Simulation summary

- MnTe2 (space group P-3m1), sheet, 2 layers: hybrid DFT (HSE06) magnetic moment 1.0 μB per atom
- monoclinic Mg₄Ge₂SnSiN₈ (space group C2): MACE-MPA-0 (machine-learned potential) volume 12 Å³ per atom